Computed values

With DFT-HSE06, we obtain for the (10-10) surface plane of Ti3N (R-3c, #167) (film thickness 4.4 Å) a work function Φ of 3.3 eV. Calculations on Lu4SO7 (Cm) with r²SCAN+D4 (remark: doubtful) yield a hole effective mass mh* harmonically averaged over directions of 2.510 m_e. Calculations on SnGe2SiTe5S3 (P1) with SCAN+rVV10 (remark: doubtful) yield a hole effective mass mh* harmonically averaged over directions of 0.688 m_e. With DFT-r2SCAN, we obtain for the (010) surface plane of WCrO4 (Cmmm, #65) (film thickness 13.4 Å) (remark: not the ground state) a work function Φ of 4.7 eV. Calculations on a neutral Ga vacancy (V_Ga) in InGaB2As4 (P1, #1) (32-atom simulation cell) with r²SCAN+D3(BJ)-ATM yield a calculated largest energy gap near the Fermi level of 0.557 eV and a calculated highest occupied to lowest unoccupied eigenvalue gap of 0.000 eV. Calculations on vanadium(III) fluoride (VF3) (Pnma, #62) with DFT-r2SCAN yield a total magnetic moment per atom of 0.5 Bohr magnetons per atom. With rev-vdW-DF2, we obtain for the (110) surface plane of TiWMoAl (F-43m, #216) (film thickness 8.8 Å) a work function Φ of 4.8 eV. Calculations on Sr2ScBiO6 (R-3, #148) with MACE-MPA-0 (machine-learned potential) yield a formation energy from the elements of -2.6 eV atom⁻¹. Calculations on Pt4Cu3Al (C2/m, #12) with DFT-PBEsol yield an electronic density of states near the Fermi level (within about 0.4 eV) of 0.455 states/eV per atom. Calculations on NaPrS2 (R-3m, #166) with DFT-PBEsol yield a cell volume per atom of 23 Å³ per atom. Calculations on a Hf-on-Sc substitution (Hf_Sc) (8-fold site) in Sc5Ge3 (P6_3/mcm, #193) (site fraction 1/20) with r²SCAN+SOC yield an electronic density of states near the Fermi level (within about 0.4 eV) of 0.599 states/eV per atom. Calculations on the (010) surface plane of lithium metaplumbate (Li2PbO3) (C2/c, #15) (film thickness 9.3 Å) with DFT (LDA) yield an ionization potential (IP) of 5.6 eV. Calculations on a neutral Co vacancy (V_Co) in CoPt2Ni2 (R3m, #160) (35-atom simulation cell) with DFT-HSE06 (remark: doubtful: the cells may be in different spin or electronic states, so their differences needn't come from the stated change) yield a net spin magnetic moment per cell of 31.75 μB and a largest local spin magnetic moment μ_spin of 2.351 μB. With DFT-HSE06, we obtain for Pd substituting for Cu in stannite Cu2CdSnSe4 (I-42m) (10% Pd) a calculated highest occupied to lowest unoccupied eigenvalue gap of 0.000 eV. With DFT-PBEsol, we obtain for ZrPdAg (P63/mmc) a cell volume per atom of 18 Å³ per atom. Calculations on the (100) surface of Au6Ag2Zn3 (C2/m) (9.2 Å film) with DFT-r2SCAN (remark: doubtful) yield an electronic density of states near the Fermi level (within about 0.2 eV) of 0.331 states/eV per atom. With PET-OMat-S (machine-learned potential), we obtain for Sb substituting for Bi in Pt5GaBi (P4/mmm) (1 in 4) a substitutional energy of -0.7 eV. Calculations on the (10-10) surface plane of CaLa2Te3 (P-3m1, #164) (film thickness 15.5 Å) with r²SCAN+SOC yield an electronic density of states near the Fermi level (within about 0.2 eV) of 0.587 states/eV per atom. With DFT-r2SCAN, we obtain for a neutral Pt antisite on the Te site (Pt_Te) in Sc6PtTe2 (P31m, #157) (27-atom simulation cell) an electronic density of states near the Fermi level (within about 0.4 eV) of 1.077 states/eV per atom. Calculations on the (110) surface plane of RbAgC2 (P4/mmm, #123) (film thickness 12.6 Å) with DFT-HSE06 yield a calculated bandgap energy of 3.6 eV. With DFT-HSE06, we obtain for Ta2Co3Si (P6_3/mmc, #194) (remark: doubtful: it includes the strain energy of another functional's geometry) a formation energy from the elements of -0.2 eV atom⁻¹. Calculations on Ru2Co3Ni2 (R3m) with PET-OMat-S (machine-learned potential) (remark: without LO-TO splitting) yield a maximum zone-center phonon frequency (no LO-TO splitting) of 264 cm-1. Calculations on Ga substituting for Ti (11-fold site) in Ti (P6/mmm) (1 in 36) with mBEEF yield an electronic density of states near the Fermi level (within about 0.4 eV) of 1.058 states/eV per atom. With r²SCAN+rVV10, we obtain for SnIn2Te4 (C2/m) a cell volume per atom of 32 Å³ per atom.